cubic Zn3BeTe4 [P-43m] | r2SCAN | G-modulus 28 GPa | Young's modulus 72 GPa
Sr(SCN)2 [C2/c] | r²SCAN+rVV10 | G-modulus 17 GPa | Young's modulus 43 GPa